Calculated properties

compound; symmetry; case; theory; result
BaSrMnO4; I4mm; at 300 K; r²SCAN+U; "lattice thermal conductivity (a) 7.9 W/(m K); lattice thermal conductivity (b) 7.9 W/(m K); lattice thermal conductivity (c) 4.0 W/(m K)"
LaPtSbO6; P312, No. 149; -; r2SCAN meta-GGA; "mean phonon frequency (La) 121 cm-1; mean phonon frequency (Pt) 200 cm-1; mean phonon frequency (Sb) 238 cm-1; mean phonon frequency (O) 457 cm-1"